Computed values

DFT-r2SCAN gives Gd2MnCo2 (space group Immm) (remark: not the ground state) an average volume per atom of 18.9 Å^3/atom.
DFT-PBEsol predicts that Ca₄SbCl₅ (space group Immm) has an average volume per atom of 27.2 Å^3/atom.